Within r2SCAN+rVV10, neutral antisite Au on the Zn sublattice in NiAu2Zn [P4/mmm, tetragonal] (32 atoms per supercell, pure elements as reference) is found to have a formation energy E_f of 1.12 eV.

Within vdW-DF, Nb2W4PtAl [Pm] (remark: doubtful: it includes the strain energy of another functional's geometry) is found to have a ΔE_f of -0.07 eV atom⁻¹.

A 2D sheet of BaBi2O4 [R-3m, rhombohedral] (layer count 1) was studied in HISS, where its ionization energy equals 5.32 eV.

Within LDA, a Te-for-Se substitution in TaMoS3Se [R3m, rhombohedral] (1-in-4 replacement) is found to have a near-Fermi-level density of states (DOS, window half-width ≈ 0.4 eV) of 0.389 states/eV per atom.

Within BLYP, a neutral Na vacancy in NaLuRuH6 [F-43m] (36-atom cell, from the pure elements) (remark: doubtful: it includes the strain energy of another functional's geometry) is found to have a formation energy E_f of 3.05 eV.

Within PET-OMat-S (machine-learned potential), CdZn4S2Te3 [Cm, monoclinic] is found to have a ΔE_f of -0.56 eV atom⁻¹.

Within r²SCAN, barium iridate (BaIrO3) [C2/c, monoclinic] (remark: doubtful: it includes the strain energy of another functional's geometry) is found to have a ΔE_f of -1.80 eV atom⁻¹.

Within r²SCAN, the (001) surface plane of Hf4TiC2N3 [Immm, orthorhombic] (thickness t = 7.9 Å) is found to have a work function Φ of 3.50 eV.

The (100) surface plane of TbRh2B2C [I4/mmm, tetragonal] (thickness t = 3.8 Å) was studied in HSE06 (remark: doubtful), where its work function Φ equals 4.09 eV.

Within GGA-PBEsol, P substituting for O (site 2 of 4) in Ga2GeO5 [Pnnm] (1 in 20) is found to have a net spin magnetic moment per cell of 1 μ_B and a largest local spin magnetic moment μ_spin of 0.376 μ_B.

Within HSE06+D3(BJ), a Ge-for-As substitution in Bi4As2Se3 [P-3m1, trigonal] (1-in-8 replacement) is found to have a theoretical maximum gap around the Fermi energy of 0.502 eV and a theoretical electronic gap between occupied and empty levels of 0.000 eV.

Within HSE06, a (010) film of CaNiAl (about 8 Å thick (on the ordered crystal's own axes), with Pd for the outermost Ni) is found to have a near-Fermi-level density of states (DOS, window half-width ≈ 0.2 eV) of 0.303 states/eV per atom.

The (010) surface plane of CsVCl6 [C2/m, monoclinic] (thickness t = 10.3 Å) was studied in HSE03, where its theoretical E_gap equals 1.68 eV.

Within HSE06, a neutral K-on-In antisite in K2NaInAs2 [C2/c] (24-atom cell) is found to have a theoretical maximum gap around the Fermi energy of 0.780 eV, a theoretical electronic gap between occupied and empty levels of 0.000 eV and a largest local spin magnetic moment μ_spin of 0.300 μ_B.

The (010) surface of MgCN2 [Pnma] (4.9 Å film) was studied in HISS, where its E_vac − E_CBM equals 1.46 eV.

A sheet of W4MoS6Te4 [Cm] (2 layers) was studied in rVV10, where its conduction-band effective mass equals 0.73 m_0.

Within GGA-PBEsol, Ge3Te4 [C2/m, monoclinic] is found to have a bulk modulus B_0 of 42 GPa.

Within r²SCAN, a Hg-for-Al substitution (site 2 of 2) in monocalcium aluminate (CaAl2O4) [P2_1/m, monoclinic] (1-in-16 replacement) is found to have a net spin magnetic moment per cell of 1 μ_B and a largest local spin magnetic moment μ_spin of 0.259 μ_B.

Neutral antisite Rh on the Au sublattice (next to 5 Au and 5 Hf) in Hf2RhAu3 [P4mm, tetragonal] (calculated in a cell of 24 atoms) was studied in v2-sregTM, where its near-Fermi-level density of states (DOS, window half-width ≈ 0.4 eV) equals 0.388 states/eV per atom.

A neutral H interstitial in Ba2WInO6 [Fm-3m] (30-atom cell, from the pure elements) was studied in GGA-PBEsol, where its formation energy E_f equals 1.76 eV.

Within HSE06, a Zn-for-Cd substitution (4-fold site) in Cd2OS [Pnma, orthorhombic] (1-in-16 replacement) (remark: doubtful: it includes the strain energy of another functional's geometry) is found to have an energy of substitution of -0.72 eV.

ScSeCl [Pmmn, orthorhombic] was studied in PET-MAD-S 1.6+D3(BJ) (machine-learned potential), where its atomic volume equals 24.7 A^3/atom.

The (11-20) surface plane of YRhAl4Ge2 [R-3m, rhombohedral] (thickness t = 10.2 Å) was studied in r²SCAN, where its γ_surf equals 1.36 J/m2.

A neutral vacancy on the O sublattice (site 2 of 4) in UPb2TeO8 [P2_1/c, monoclinic] (calculated in a cell of 24 atoms) was studied in HSE06, where its theoretical maximum gap around the Fermi energy equals 2.587 eV and its theoretical electronic gap between occupied and empty levels equals 2.587 eV.

The (101) surface plane of stishovite (silica) [P4_2/mnm, tetragonal] (thickness t = 9.0 Å) was studied in BKS (force field), where its γ_surf equals 3.67 J/m2. Experimentally, SiO2 (amorphous) has a mean surface energy of 0.259 J/m² (296 K, surface enthalpy, dried precipitated silica gel, heat of solution calorimetry).

Within r²SCAN, the (10-11) surface plane of NiCu [R-3m, rhombohedral] (thickness t = 8.5 Å) is found to have a nearest-neighbor distance averaged over all atoms of 2.431 Å, a film thickness measured between the outermost atomic centers of 7.923 Å and a separation of the closest pair of atoms of 2.387 Å.

Within r²SCAN, the (001) surface plane of ScPtIn2 [Cmcm, orthorhombic] (thickness t = 3.8 Å) is found to have a work function Φ of 4.02 eV.

The (11-20) surface of BaNiSn2 [R-3m] (6.5 Å film) was studied in r²SCAN, where its theoretical E_gap equals 0.00 eV.

Within BEEF-vdW, the (010) surface plane of Ni2AuAgSn4 [C2/m, monoclinic] (thickness t = 8.2 Å) is found to have a work function Φ of 4.68 eV.

The (010) surface plane of TiCoAs [Pnma, orthorhombic] (thickness t = 5.5 Å) was studied in r²SCAN, where its nearest-neighbor distance averaged over all atoms equals 2.360 Å, its film thickness measured between the outermost atomic centers equals 4.081 Å and its separation of the closest pair of atoms equals 2.212 Å.

The (110) surface of InGaAsSb [P2221] (8.6 Å film) was studied in HSE06, where its theoretical direct band gap equals 1.475 eV.

Within r²SCAN, a (110)-oriented film of Nb2RuTe4 (about 11 Å thick, orientation given in the ordered crystal's axes, with sulfur in place of the outermost tellurium) is found to have a near-Fermi-level density of states (DOS, window half-width ≈ 0.2 eV) of 0.359 states/eV per atom.